DFT results

(21-31) hexagonal Sn3Au2RhNa3 surface [P-62m, hexagonal] by r2SCAN -> surface energy γ 0.67 J/m^2
(110) cubic Ga4GeAs3 surface [P-43m, cubic] by r2SCAN -> surface energy γ 0.69 J/m^2
(102) tetragonal Ni2CaSi2 surface [I4/mmm, tetragonal], spin polarisation off by r2SCAN -> surface energy γ 1.42 J/m^2
Ga6Ge2BiAs3 [Cm], (110) surface by r2SCAN -> surface energy γ 0.52 J/m^2